Calculated properties

- CdPSe3, two-dimensional structure, both in-plane lattice constants changed by +4%: PBEsol IP 5.8 eV
- SnSe, two-dimensional structure: HSE06@PBE IP 4.3 eV